Simulation summary

PBE0-D3(BJ) run on the gas-phase reaction SiH3(NEt2) → SiH2 + HNEt2 (remark: not checked against measurements; the saddle lies below the separated products) finished: enthalpy of activation, ΔH‡, at T = 298 K for one step = 257.7 kJ/mol, entropy of activation at 298 K and 1 bar (one step) = -6 J/(mol K)
PW6B95-D3(BJ)//ωB97X-D3(BJ) run on vapor-phase HI addition to WOF₄ producing W(OH)F₄I (remark: not checked against measurements) finished: activation enthalpy at 298 K relative to the separated reactants on the singlet surface = 90.3 kJ/mol
PBE0-D3(BJ)//ωB97X-D3(BJ) run on the gas-phase ligand exchange TaF5 + SiH2Cl2 → TaClF4 + SiH2ClF (remark: not checked against measurements) finished: activation enthalpy at 298 K relative to the separated reactants on the singlet surface = 35.7 kJ/mol
ωB97M-V//ωB97X-D3(BJ) run on gas-phase protolysis Ni(CH2CHCH2)Cp + N2H4 → Ni(NH2NH)Cp + CH3CHCH2 (remark: this method missed its lab check on activation energies) finished: activation enthalpy at 298 K relative to the separated reactants on the singlet surface = 75.1 kJ/mol
r2SCAN-D4//ωB97X-D3(BJ) run on gas-phase protolysis Ir(EtCp)(cod) + CH3OH → Ir(CH3O)(cod) + EtCpH, EtCpH: 1-ethylcyclopentadiene, cod: 1,5-cyclooctadiene (remark: the same calculation in ωB97M-V missed its lab check on activation energies; the saddle lies below the separated products; part of the path wasn't followed, so the barrier may be higher) finished: activation enthalpy at 298 K relative to the separated reactants on the singlet surface = 70.3 kJ/mol
RPBE//PBE0-D3(BJ) run on gas-phase reaction Ti(N(CH3)2)3Cp → Ti(CH3NCH2)(N(CH3)2)Cp + HN(CH3)2 (remark: the same calculation in ωB97M-V missed its lab check on main-group barriers) finished: ΔH‡ at 298 K for one step = 111.4 kJ/mol
r2SCAN+rVV10//PBE0-D3(BJ) run on gas-phase reaction Pt(CH3)3Cp → Pt(CH3)Cp + C2H6 (remark: the same calculation in ωB97M-V missed its lab check on main-group barriers) finished: ΔH‡ at 298 K for one step = 194.9 kJ/mol
PBE0-D3(BJ)//ωB97X-D3(BJ) run on gas-phase reaction Mo(N(CH3)2)4 + SiH3NHSiH3 → Mo(N(SiH3)2)(N(CH3)2)3 + HN(CH3)2, second reactant: a molecular model of an imide bridge; surface modeled: silicon nitride (remark: not checked against measurements) finished: activation enthalpy at 298 K relative to the separated reactants on the singlet surface = 32.2 kJ/mol